First-principles data

compound	system	functional	remark	result
amorphous InGaZnO4 of low density (4.75 g/cm³)	O atom (bonded to 3 In; 3.38 Å from the defect) at interstitial H (charge +1; as a hydroxyl; nearest metals In at 2.7 Å, In at 2.8 Å, Zn at 2.9 Å, In at 3.2 Å and In at 3.6 Å)	LAK on r2SCAN geometries	such values missed their lab check; a learned potential made the glass; includes a lasting rearrangement of the glass; the sign means little, as η is near 1	quadrupole coupling C_Q of ¹⁷O -3.66 MHz
amorphous ternary oxide containing gallium and zinc in a mole ratio of 1 to 5	O atom (bonded to 4 Zn at 1.94 to 2.06 Å), defect-free, quenched sample 1	r2SCAN with semicore states	such values missed their lab check; a learned potential made the glass	quadrupole coupling C_Q of ¹⁷O -2.74 MHz
a-In–Ga–Zn–O with cation ratio In:Ga:Zn = 1:1:2	O atom (bonded to 3 In and 1 Zn at 1.96 to 2.30 Å), defect-free, quenched sample 5	HSE06 on r2SCAN geometries	such values missed their lab check; a learned potential made the glass	quadrupole coupling C_Q of ¹⁷O -2.02 MHz
amorphous In-Ga-Zn oxide (In:Ga:Zn = 3:1:1)	O atom (neighbours In at 2.08 Å (which has 6 O), In at 2.17 Å (5 O), In at 2.18 Å (4 O); 2.82 Å from the defect) at an O vacancy (charge 0; the missing O was bonded to 3 In; nearest metals In at 1.9 Å, In at 1.9 Å, In at 2.0 Å, Ga at 3.5 Å and In at 3.8 Å)	HSE06 on r2SCAN geometries	such values missed their lab check; a learned potential made the glass	quadrupole coupling C_Q of ¹⁷O 5.47 MHz; field-gradient asymmetry η 0.63
amorphous ternary oxide containing indium and gallium in a mole ratio of 1 to 1	O atom (bonded to 1 In and 3 Ga; 2.70 Å from the defect) at an O vacancy holding one H (charge +1; as H on metal; the missing O was bonded to 3 In and 1 Ga; nearest metals Ga at 1.9 Å, In at 2.2 Å, In at 2.5 Å, In at 2.8 Å and In at 3.2 Å)	LAK on r2SCAN geometries	such values missed their lab check; a learned potential made the glass	quadrupole coupling C_Q of ¹⁷O 2.18 MHz
a-In–Ga–Zn–O with cation ratio In:Ga:Zn = 1:3:2	O atom (bonded to 1 In and 2 Ga; 3.37 Å from the defect) at interstitial H (charge -1; as a hydroxyl; nearest metals Zn at 2.5 Å, In at 2.7 Å, Ga at 2.8 Å, In at 2.8 Å and In at 3.0 Å)	LAK on r2SCAN geometries	such values missed their lab check; a learned potential made the glass; metals trap two of the electrons, and in HSE06 such forms are almost never as stable as charge +1; includes a lasting rearrangement of the glass	quadrupole coupling C_Q of ¹⁷O 4.54 MHz
a-In–Ga–Zn–O with cation ratio In:Ga:Zn = 2:1:1	O atom (bonded to 1 In, 1 Ga and 1 Zn; 3.95 Å from the defect) at interstitial H (charge -1; as H on metal; nearest metals Zn at 1.6 Å, Ga at 1.8 Å, In at 3.0 Å, In at 3.2 Å and Zn at 3.3 Å)	HSE06 on r2SCAN geometries	such values missed their lab check; a learned potential made the glass; usually not the lowest form at this charge; the sign means little, as η is near 1	quadrupole coupling C_Q of ¹⁷O -5.26 MHz
amorphous In-Ga-Zn oxide (In:Ga:Zn = 5:1:6)	O atom (bonded to 4 In; 3.67 Å from the defect) at interstitial H (charge +1; as a hydroxyl; nearest metals Zn at 2.6 Å, Zn at 2.6 Å, In at 2.6 Å, Zn at 2.8 Å and Zn at 2.8 Å)	LAK on r2SCAN geometries	such values missed their lab check; a learned potential made the glass; includes a lasting rearrangement of the glass	quadrupole coupling C_Q of ¹⁷O -2.23 MHz
amorphous ternary oxide containing indium and gallium in a mole ratio of 3 to 1	O atom (neighbours In at 2.09 Å (which has 5 O), In at 2.11 Å (6 O), In at 2.20 Å (6 O); 2.98 Å from the defect) at an O vacancy holding one H (charge -1; as H on metal; the missing O was bonded to 3 In and 1 Ga; nearest metals In at 2.1 Å, Ga at 2.2 Å, In at 2.5 Å, In at 2.7 Å and In at 3.7 Å)	DFT (r2SCAN)	such values missed their lab check; a learned potential made the glass; it may ionize in a larger cell; metals trap two of the electrons, and in HSE06 such forms are almost never as stable as charge +1	quadrupole coupling C_Q of ¹⁷O 5.67 MHz; field-gradient asymmetry η 0.35
a-In–Ga–Zn–O with cation ratio In:Ga:Zn = 2:2:1	O atom (bonded to 1 In and 2 Ga at 1.83 to 2.27 Å), defect-free, quenched sample 8	LAK on r2SCAN geometries	such values missed their lab check; a learned potential made the glass	quadrupole coupling C_Q of ¹⁷O 4.32 MHz
a-In–Ga–Zn–O with cation ratio In:Ga:Zn = 1:3:6	O atom (bonded to 1 In, 1 Ga and 2 Zn; 2.99 Å from the defect) at interstitial H (charge -1; as H on metal; nearest metals Ga at 1.6 Å, Zn at 2.1 Å, In at 2.7 Å, Zn at 3.2 Å and Ga at 3.3 Å)	LAK on r2SCAN geometries	such values missed their lab check; a learned potential made the glass; usually not the lowest form at this charge; includes a lasting rearrangement of the glass	quadrupole coupling C_Q of ¹⁷O -3.26 MHz
a-In–Ga–Zn–O with cation ratio In:Ga:Zn = 1:4:1	O atom (bonded to 3 Ga; 2.30 Å from the defect) at an O vacancy holding one H (charge -1; as H on metal; the missing O was bonded to 1 In and 2 Ga; nearest metals Ga at 1.5 Å, In at 1.6 Å, Ga at 2.3 Å, Ga at 3.3 Å and Zn at 3.6 Å)	LAK on r2SCAN geometries	such values missed their lab check; a learned potential made the glass; metals trap two of the electrons, and in HSE06 such forms are almost never as stable as charge +1	quadrupole coupling C_Q of ¹⁷O 6.85 MHz
Ga2O3 (amorphous)	O atom (bonded to 3 Ga; 3.43 Å from the defect) at interstitial H (charge -1; as a hydroxyl; nearest metals Ga at 2.4 Å, Ga at 2.4 Å, Ga at 2.8 Å, Ga at 3.2 Å and Ga at 3.4 Å)	HSE06 on r2SCAN geometries	such values missed their lab check; a learned potential made the glass; metals trap two of the electrons, and in HSE06 such forms are almost never as stable as charge +1; includes a lasting rearrangement of the glass	quadrupole coupling C_Q of ¹⁷O 5.82 MHz
a-In–Ga–Zn–O with cation ratio In:Ga:Zn = 2:1:2	O atom (bonded to 1 In and 3 Ga; 2.95 Å from the defect) at an O vacancy (charge 0; the missing O was bonded to 1 In, 1 Ga and 1 Zn; nearest metals Ga at 1.6 Å, Zn at 1.6 Å, In at 2.0 Å, In at 3.5 Å and Ga at 3.6 Å)	HSE06 on r2SCAN geometries	such values missed their lab check; a learned potential made the glass	quadrupole coupling C_Q of ¹⁷O -2.35 MHz
amorphous ternary oxide containing indium and zinc in a mole ratio of 1 to 3	O atom (bonded to 1 In and 3 Zn; 3.58 Å from the defect) at interstitial H (charge -1; as H on metal; nearest metals Zn at 1.7 Å, Zn at 1.7 Å, Zn at 2.6 Å, In at 3.0 Å and Zn at 3.1 Å)	LAK on r2SCAN geometries	such values missed their lab check; a learned potential made the glass; usually not the lowest form at this charge; includes a lasting rearrangement of the glass	quadrupole coupling C_Q of ¹⁷O -1.66 MHz
a-In–Ga–Zn–O with cation ratio In:Ga:Zn = 3:1:2	O atom (neighbours Ga at 1.83 Å (which has 5 O), In at 2.09 Å (5 O), In at 2.10 Å (5 O); 3.17 Å from the defect) at an O vacancy holding one H (charge +1; as H on metal; the missing O was bonded to 4 In; nearest metals In at 2.0 Å, In at 2.3 Å, In at 2.4 Å, In at 2.4 Å and In at 3.4 Å)	LAK on r2SCAN geometries	such values missed their lab check; a learned potential made the glass; the structure isn't a minimum in HSE06; includes a lasting rearrangement of the glass	quadrupole coupling C_Q of ¹⁷O 3.80 MHz; field-gradient asymmetry η 0.15
a-In–Ga–Zn–O with cation ratio In:Ga:Zn = 4:2:3	O atom (bonded to 2 In and 2 Zn; 3.38 Å from the defect) at interstitial H (charge -1; as H on metal; nearest metals In at 1.8 Å, In at 2.1 Å, Zn at 2.5 Å, Ga at 2.5 Å and Zn at 3.2 Å)	LAK on r2SCAN geometries	such values missed their lab check; a learned potential made the glass; usually not the lowest form at this charge	quadrupole coupling C_Q of ¹⁷O 3.44 MHz
a-In–Ga–Zn–O with cation ratio In:Ga:Zn = 1:2:1	O atom (bonded to 1 In and 2 Ga; 3.25 Å from the defect) (the higher in coupling of 2 such) at an O vacancy (charge +2; the missing O was bonded to 2 In and 1 Ga; nearest metals Ga at 2.0 Å, In at 2.0 Å, In at 2.9 Å, In at 3.4 Å and Ga at 3.5 Å)	HSE06 on r2SCAN geometries	such values missed their lab check; a learned potential made the glass; includes a lasting rearrangement of the glass	quadrupole coupling C_Q of ¹⁷O 6.38 MHz
amorphous In-Zn oxide (In:Zn = 1:1)	O atom (bonded to 1 In and 3 Zn; 2.84 Å from the defect) at an O vacancy holding one H (charge +1; as H on metal; the missing O was bonded to 1 In and 3 Zn; nearest metals Zn at 1.9 Å, Zn at 2.0 Å, Zn at 2.1 Å, Zn at 2.7 Å and In at 3.0 Å)	HSE06 on r2SCAN geometries	such values missed their lab check; a learned potential made the glass; includes a lasting rearrangement of the glass	quadrupole coupling C_Q of ¹⁷O 3.05 MHz
amorphous In-Ga-Zn oxide (In:Ga:Zn = 2:3:1)	O atom (bonded to 1 In and 2 Ga; 3.67 Å from the defect) at an O vacancy (charge 0; the missing O was bonded to 1 In, 1 Ga and 1 Zn; nearest metals Ga at 1.4 Å, Zn at 2.0 Å, In at 2.0 Å, In at 3.3 Å and Zn at 3.4 Å)	HSE06 on r2SCAN geometries	such values missed their lab check; a learned potential made the glass; the sign means little, as η is near 1	quadrupole coupling C_Q of ¹⁷O -4.74 MHz